Simulation summary

Crystal; Functional; log10(kf/s⁻¹) at 200 °C; log10(kf/s⁻¹) at 300 °C; log10(kf/s⁻¹) at 400 °C; log10 of the reverse reaction rate per site in s⁻¹ at unit coverages and 300 °C
elementary step cyclo[C(C(CH2)2)CH(O)CHC(CH2)CHCH]* -> cyclo[C(C(CH2)2)CH(O)CHC(CH)CHCH]* + H* on the Ru(0001) surface; harmonic transition-state theory on RPBE//rev-vdW-DF2; 2.8; 4.7; 6.0; 8.0
the reaction Al(CH3)2* → Al(CH3)* + CH3* on Mo(321); harmonic transition-state theory on RPBE//rev-vdW-DF2; 13.0; 13.1; 13.1; 8.8